Computed values

Crystal; Symmetry; Functional; Result
double perovskite Ca2CrReO6; -; DFT-r2SCAN; "ρ 6.15 g/cm3; decomposition energy ΔE_d (compound minus competing phases) -23 meV atom⁻¹; atomisation energy per atom 5.82 eV per atom; total density of states (TDOS) at E_F 0.15 per eV per atom"
RbTl2VS4; I-42m, No. 121; DFT-PBE; volume per atom 29.7 Å3/atom